DFT results

Formula	Space group	Theory	Remark	ΔH_f [eV/atom]
GeScInSe4	I-4m2, tetragonal	MACE-MPA-0 (machine-learned potential)	-	-0.76
HfZr2VS8	P3m1, trigonal	LDA	-	-1.59
CsKPb2I6	P4/mmm, tetragonal	LDA	doubtful: it includes the strain energy of another functional's geometry	-1.20
CuInAsCl	R3m, rhombohedral	r²SCAN+D3(BJ)	doubtful: it includes the strain energy of another functional's geometry	-0.17